orthorhombic barium uranate (Pbcm)
functional: r²SCANh
calculated band-gap energy: 3.5 eV

cubic AsTe (Fm3̄m), (1 1 0) surface plane
functional: r²SCAN+rVV10
surface energy σ: 0.5 J m⁻²

tetragonal Sc₄Zr₂Ti₃Al₁₉ (P4/mmm), (0 0 1) surface plane
functional: r²SCAN+rVV10
surface energy σ: 1.6 J m⁻²

double hexagonal close-packed lanthanum
functional: DFT (r2SCAN)
formation energy per atom: 0.0 eV per atom